Calculated properties

r2SCAN+rVV10 predicts that vacancy-compensated Ba-doped Hf$_{0.5}$Zr$_{0.5}$O$_{2}$ (monoclinic, P21/c) with 6.25% Ba on cation sites and 3.12% vacancies on O sites (on a (001) polar-phase template at -2% epitaxial strain, in its own energetically favored orientation, one Hf$_{15}$Zr$_{15}$Ba$_{2}$O$_{62}$ quasirandom configuration) has an effective coordination number of O of 3.2 and a mean bond length of O of 2.115 Å. r2SCAN + transition-state theory with r2SCAN vibrations gives Ru$_{2}$Si (Pnma) (0.2 atomic percent excess silicon) (remark: this method missed its lab check on diffusion in compounds; a lower path may exist) a Arrhenius activation energy at 300 °C of the net-transport (not tracer) diffusivity of whole formula units (along b) of 2.62 eV, a log10 of the net-transport (not tracer) diffusivity of whole formula units in cm²/s at 100 °C (along b) of -37.9, a log10 of the net-transport (not tracer) diffusivity of whole formula units in cm²/s at 300 °C (along b) of -25.5, a log10 of the net-transport (not tracer) diffusivity of whole formula units in cm²/s at 400 °C (along b) of -22.1, a prefactor of the net-transport (not tracer) diffusivity of whole formula units (along b) of 0.003 cm²/s and an activation volume of the net-transport (not tracer) diffusivity of whole formula units (along b) of 0.84 atomic volumes. HSE predicts that F on O's site in amorphous In-Ga-Zn oxide (In:Ga:Zn = 3:2:1) (at an O site originally bonded to Ga at 1.84 Å, In at 2.08 Å, In at 2.11 Å, Fermi level at the conduction band minimum, against ½F2 and ½O2) (remark: a learned potential made the glass; not checked against measurements; one site in one model) has a formation energy (charge +1) of -1.11 eV. r2SCAN+rVV10//rev-vdW-DF2 gives the reaction 2 Co(acac)3(g) + 9 Al(N(CH3)2)3(g) → Co2Al9(s) + 6 CH3CHCH2(g) + 15 CH3NCH2(g) + 6 C2H4(g) + 12 HCN(g) + 12 CO(g) + 57/2 H2(g) (acac: acetylacetonate) (remark: this method missed its lab check, putting depositions too far uphill) an electronic reaction energy of 76.96 eV, a reaction free energy with each gas at 1 bar (200 °C) of 18.49 eV, a reaction free energy with each gas at 1 bar (300 °C) of 8.32 eV and a reaction free energy with each gas at 1 bar (400 °C) of -1.87 eV. transition-state theory on optB88-vdW//r2SCAN+rVV10 predicts that the reaction O-[C3H9Si]* + MoOF4 → O-MoOF3* + [C3H9Si]F at a full inhibitor layer of (dimethylamino)trimethylsilane (bound by SiMe3(NMe2) + H* → SiC3H9* + C2H7N; 2.8 per nm²) on amorphous SiO2 with 4.1 OH per nm² (1.45 nm² cell, gas at 10 Pa) (remark: not checked against measurements; an unconfirmed saddle; one patch of a glass that a learned potential made; the separated products may be too high; the slab has a lower form; with estimated vibrations) has a log10 of the net rate per site in s⁻¹, ignoring competing reactions (250 °C) of -7.3, a log10 of the net rate per site in s⁻¹, ignoring competing reactions (400 °C) of -5.9 and a log10 of the net rate per site in s⁻¹, ignoring competing reactions (550 °C) of -4.9. optB88-vdW//rev-vdW-DF2 predicts that CoCp(CO)2 adsorbed on Al/Co-terminated CoAl(110) (remark: the same calculation in rev-vdW-DF2 missed its lab check; the program warned about an electronic state) has an adsorption energy (negative if bound) of -2.83 eV and a formation energy (against Co(s), CH4(g), H2O(g) and H2(g)) of 6.74 eV. DD-RSH-CAM gives a Li interstitial (Li$_{i}$) in monoclinic HfO$_{2}$ (remark: a lower state may be missing; the carriers may be the host's own; this method missed its lab check) a transition level above valence band (+1/0) of 6.21 eV and a transition level below conduction band (+1/0) of 0.57 eV. transition-state theory on optB88-vdW//r2SCAN+rVV10 gives the reaction O-H* + SiCl4 → O-SiCl3* + HCl on amorphous Al$_{2}$O$_{3}$ with 7.2 OH/nm² (1.11 nm² supercell, gas pressure 10 Pa) (remark: r2SCAN+rVV10 missed its lab check on sticking probabilities; a higher saddle may lie on the way; includes a surface proton's move; one patch of a glass that a learned potential made; other bonds change too; the slab has a lower form) a Arrhenius activation energy of the reaction from the adsorbed state (250 °C) of 0.14 eV and a log10 of the rate constant of the reaction from the adsorbed state in s⁻¹ (250 °C) of 11.2. optB88-vdW//r2SCAN+rVV10 gives the reaction SiH2(NEt2)2 → C8H21N2Si* + H* (by C-H scission; SiH2(NEt2)2 = bis(diethylamino)silane) at a full inhibitor layer of (dimethylamino)trimethylsilane (bound by SiMe3(NMe2) → SiC5H14N* + ½ H2; 1.9 per nm²) on clean ruthenium (0001) surface (1.57 nm² supercell) (remark: not checked against measurements; an unconfirmed saddle; the inhibitors move aside, over an unknown barrier) a transition-state energy (relative to the separated reactants) of 0.17 eV, an activation barrier (from the adsorbed state) of 0.87 eV and a shift of the transition-state energy by the inhibitor (inhibited less uninhibited surface, each at its best site) of 2.97 eV. HSE06 on r2SCAN geometries predicts that a Zn atom (bonded to 4 O; 3.46 Å from the defect) at interstitial H (charge -1; as H on metal; nearest metals Zn at 1.6 Å, In at 2.0 Å, Zn at 2.8 Å, Zn at 3.5 Å and Zn at 3.6 Å) in amorphous 2:1:2 indium-gallium-zinc oxide (remark: such values missed their lab check; a learned potential made the glass; usually not the lowest form at this charge) has a quadrupole coupling C_Q of ⁶⁷Zn of 20.0 MHz. transition-state theory on PBEsol gives a single Cu adatom on Mo(110) with Cr in a quarter of its top layer (remark: not checked against measurements; the added element's arrangement is assumed) a rate per path of hopping in the easiest direction (25 °C) of 22000 s⁻¹, a rate per path of hopping in the easiest direction (100 °C) of 850000 s⁻¹, a rate per path of hopping in the easiest direction (250 °C) of 5.6e+07 s⁻¹ and a rate per path of hopping in the easiest direction (400 °C) of 5.8e+08 s⁻¹. rev-vdW-DF2 predicts that the reaction HBr* → Br* + H* on Si-terminated C54-TiSi2(111) precovered with 8.8 Br per nm² (surface cell area 1.36 nm²) (remark: this method missed its lab check on clean surfaces' barriers; the surface itself rearranges; an adsorbed state may be short-lived; the layer has a lower arrangement that the search missed; the layer rearranges into a higher form than its reference, and a lower one may exist; the search may have missed a lower arrangement of the layer; may include a further rebuilding of the surface; the layer is metastable) has an activation barrier from the adsorbed reactant of 0.88 eV. r²SCAN predicts that an O atom (neighbours In at 2.07 Å (which has 5 O), In at 2.13 Å (6 O), In at 2.18 Å (6 O); 2.93 Å from the defect) at an O vacancy (charge +1; the missing O was bonded to 3 In and 1 Ga; nearest metals Ga at 1.8 Å, In at 2.3 Å, In at 2.5 Å, In at 2.7 Å and Ga at 3.3 Å) in amorphous InGaZnO4 of low density (5.53 g/cm³) (remark: a learned potential made the glass; this form is never the stable one in HSE06) has a net s spin on the atom (in its PAW sphere) of 0.007 electrons and a net p spin on the atom (in its PAW sphere) of 0.052 electrons. HSE gives lutetium-doped tetragonal Hf$_{0.5}$Zr$_{0.5}$O$_{2}$ (space group P42/nmc) with Lu on 6.25% of its cation sites and compensating vacancies on 1.56% of its O sites (stress-free, Hf$_{15}$Zr$_{15}$Lu$_{2}$O$_{63}$ SQS supercell, one configuration) (remark: not checked against measurements) a mean optical permittivity of 4.55. PBE0-D3(BJ)//ωB97X-D3(BJ) predicts that the dissociation of gaseous Pt(OH) into Pt and OH (remark: not checked against measurements; a ground state's spin is unsure) has a bond dissociation energy at 0 K of 2.96 eV. r2SCAN+rVV10 predicts that wurtzite-phase Zn$_{0.67}$Mg$_{0.33}$O with an uncompensated oxygen vacancy concentration of 2.08% of O sites (stress-free, Zn$_{32}$Mg$_{16}$O$_{47}$ SQS supercell, one configuration) has a mean Born effective charge of Zn (perpendicular to c) of 1.98 e, a mean Born effective charge of Zn (along c) of 2.04 e, a mean Born effective charge of Mg (perpendicular to c) of 1.90 e, a mean Born effective charge of Mg (along c) of 1.98 e, a mean Born effective charge of O (perpendicular to c) of -2.00 e and a mean Born effective charge of O (along c) of -2.06 e.